First-principles data

formula  symmetry  system  method  density of states within about 0.4 eV of the Fermi level [states/eV per atom]  largest spin moment on one atom [μB]
Ti3ReS5Se3  P3m1  on the lattice of Mo3ReS5Se3  vdW-DF-cx  0.567  0.000